{"compound": "Nb2 Se4 V1", "space_group": "#11", "method": "DFT (r2SCAN)", "net spin moment [μB per atom]": 0.0}
{"compound": "F7 N1 Ta2", "space_group": "#12", "method": "hybrid DFT (HSE06)", "net spin moment [μB per atom]": 0.0}